DFT results

Calculations on the point defect Fe(Ca) in CaCuO2 (space group P4/mmm) (on 1 of 8 sublattice sites) with DFT-r2SCAN yield a lattice parameter along the a axis of 3.837 Å, a c lattice constant of 3.171 Å, an average bond length at the dopant site (8 nearest neighbors) of 2.337 Å and a relative change in volume per atom of -0.324 %. With DFT-r2SCAN, we obtain for RaSb2O6 (space group P-31m) a lattice parameter along the a axis of 5.338 Å and a c lattice constant of 5.993 Å. With DFT-r2SCAN, we obtain for Rh3P2 (space group C222) a lattice parameter along the a axis of 4.729 Å, a length of lattice vector b of 4.731 Å and a c lattice constant of 6.205 Å. With DFT-r2SCAN, we obtain for the point defect Ag(Ru) in HfRuCo2B (space group P2/m) (on 1 of 6 sublattice sites) a lattice parameter along the a axis of 3.872 Å, a length of lattice vector b of 3.873 Å, a c lattice constant of 4.082 Å, an average bond length at the dopant site (2 nearest neighbors) of 2.071 Å and a relative change in volume per atom of 0.775 %. Calculations on Ta3Nb4N7 (space group I4/mmm) with DFT-r2SCAN yield a lattice parameter along the a axis of 3.094 Å and a c lattice constant of 31.33 Å. With DFT-r2SCAN, we obtain for Cd substituting for In (10-fold site) in BaIr2In9 (space group P6/mmm) (1 in 18) a lattice parameter along the a axis of 8.922 Å, a c lattice constant of 4.295 Å, an average bond length at the dopant site (10 nearest neighbors) of 3.155 Å and a relative change in volume per atom of -0.436 %. With DFT-r2SCAN, we obtain for HfPdNiAl (space group P63mc) a lattice parameter along the a axis of 4.160 Å, a c lattice constant of 8.298 Å, a theoretical density of 9.896 g/cm³, an average distance from each atom to its closest neighbor of 2.562 Å and a minimum nearest-neighbour distance of 2.472 Å. Calculations on the point defect Pb(V) in Ca3VN3 (space group Cmcm) (on 1 of 4 sublattice sites) with DFT-HSE06 yield a lattice parameter along the a axis of 8.745 Å, a length of lattice vector b of 10.35 Å, a c lattice constant of 5.043 Å, an average bond length at the dopant site (3 nearest neighbors) of 2.236 Å and a relative change in volume per atom of 3.280 %. With DFT-r2SCAN, we obtain for Co substituting for Ni (next to 3 Cu and 9 Ni) in NiCu (space group R-3m) (25% Co) a lattice parameter along the a axis of 2.483 Å, a c lattice constant of 49.26 Å, an average bond length at the dopant site (12 nearest neighbors) of 2.492 Å and a relative change in volume per atom of 0.478 %. Calculations on the point defect Mn(Mo) in cubic perovskite BaMoO3 (space group Pm-3m) (on 1 of 8 sublattice sites) with DFT-r2SCAN yield a lattice parameter along the a axis of 4.058 Å, an average bond length at the dopant site (6 nearest neighbors) of 2.135 Å and a relative change in volume per atom of 1.517 %. With DFT-r2SCAN, we obtain for the point defect Si(In) (site 2 of 2) in In2GaAl3P6 (space group Pm) (on 1 of 4 sublattice sites) a lattice parameter along the a axis of 6.877 Å, a length of lattice vector b of 3.921 Å, a c lattice constant of 9.567 Å, an average bond length at the dopant site (4 nearest neighbors) of 2.322 Å and a relative change in volume per atom of -2.752 %. Calculations on Mg14AlSn (space group Amm2) with DFT-r2SCAN yield a lattice parameter along the a axis of 10.13 Å, a length of lattice vector b of 6.424 Å and a c lattice constant of 10.82 Å. Calculations on the point defect P(C) (site 3 of 5) in TiSi4C5 (space group Cm) (doped with 10% phosphorus) with DFT-r2SCAN yield a lattice parameter along the a axis of 10.64 Å, a length of lattice vector b of 3.175 Å, a c lattice constant of 7.868 Å, an average bond length at the dopant site (4 nearest neighbors) of 2.203 Å and a relative change in volume per atom of 5.792 %. With DFT-r2SCAN, we obtain for the point defect Co(Ni) (next to 4 Ni and 8 Pt) in HfPt4Ni3 (space group C2/m) (on 1 of 12 sublattice sites) a lattice parameter along the a axis of 5.518 Å, a length of lattice vector b of 5.518 Å, a c lattice constant of 7.948 Å, an average bond length at the dopant site (12 nearest neighbors) of 2.686 Å and a relative change in volume per atom of 0.212 %. With DFT-r2SCAN, we obtain for Sr2FeAuO6 (space group R-3) (remark: not the ground state) a lattice parameter along the a axis of 5.626 Å, a c lattice constant of 13.46 Å, a theoretical density of 7.074 g/cm³, an average distance from each atom to its closest neighbor of 2.087 Å and a minimum nearest-neighbour distance of 1.975 Å. With DFT-PBEsol, we obtain for the point defect Hg(In) (site 3 of 3) in In6AlPSb6 (space group P1) (on 1 of 12 sublattice sites) a lattice parameter along the a axis of 6.346 Å, a length of lattice vector b of 7.783 Å, a c lattice constant of 10.06 Å, an average bond length at the dopant site (4 nearest neighbors) of 2.767 Å and a relative change in volume per atom of -0.806 %.